At the r2SCAN meta-GGA level, Re on the Ga site (ReGa) in ordered Ga0.25Al0.75P (space group P-43m) (an ordered alloy) (remark: the spin is unsure) shows a m_loc(Re), q = -1, PAW-sphere projection of 0.43 μB.